DFT results

HfZrO4 (P21/c); r2SCAN meta-GGA; magnetization M: 0.0 μB/atom
(21-1)-oriented Ge8Si15CS48 surface (P1, triclinic); r2SCAN meta-GGA (remark: may be polar); surface energy σ: 0.2 J/m²